First-principles data

Task: estimate the v2-sregTM result for a neutral Pt monovacancy (site 2 of 3) in orthorhombic Pt5PdZn2 (space group Pbam, No. 55) (32 atoms/cell).
Answer: density of states within about 0.4 eV of the Fermi level 0.787 states/eV per atom

Q: What does TPSS give for trigonal TiVS2 (space group P-31m, No. 162)?
A: The density of states within about 0.4 eV of the Fermi level is 0.751 states/eV per atom.

Task: estimate the r2SCAN+rVV10 result for Sb replacing Mg in monoclinic MgCoF5 (space group C2/c, No. 15) (on 1 of 8 sublattice sites) (remark: not the ground state).
Answer: substitution energy 3.86 eV

Q: What does GGA-PBEsol give for Zn replacing Nb (7-fold site) in tetragonal Nb5Se4 (space group I4/m, No. 87) (on 1 of 15 sublattice sites)?
A: The density of states within about 0.4 eV of the Fermi level is 0.487 states/eV per atom.

Q: What does rev-vdW-DF2 give for Ba3Sr (space group P-6m2) (remark: doubtful: it includes the strain energy of another functional's geometry)?
A: The formation energy is 0.03 eV per atom.

Task: estimate the PBE0 result for P replacing S in tetragonal Cd2OS (space group I-42d, No. 122) (with 25% phosphorus) (remark: doubtful: the run may have ended in a false, metastable or unconverged electronic or spin state).
Answer: calculated gap between filled and empty levels 0.000 eV

Task: estimate the vdW-DF2 result for monoclinic Zn3Mo2O9 (space group P2_1/m, No. 11) (remark: doubtful: it includes the strain energy of another functional's geometry).
Answer: formation energy -2.06 eV per atom

Task: estimate the GGA-PBEsol result for the (100) surface of RhPd8 (space group I4/mmm) (8.2 Å film).
Answer: density of states within about 0.2 eV of the Fermi level 2.396 states/eV per atom

Task: estimate the TM result for a sheet of AgCuS6 (space group C2/m) (2 layers).
Answer: calculated band gap 0.00 eV

Q: What does r²SCAN give for a (101)-oriented surface of tetragonal NiAuIn4 (space group P4/mmm, No. 123) (3.7 Å thin film)?
A: The density of states within about 0.2 eV of the Fermi level is 0.615 states/eV per atom.

Q: What does GGA-PBEsol give for tetragonal ordered ScAs0.5Sb0.5 (space group P4/mmm, No. 123)?
A: The volume is 22.2 Å³ per atom.

Q: What does r²SCAN give for the (010) surface of Sc4BBr3Cl2 (space group C2/m) (7.2 Å film)?
A: The work function is 2.78 eV.